{"compound": "WMoS₄", "space_group": "No. 187", "method": "r²SCAN+rVV10", "electron effective mass m* [m_e]": 0.71}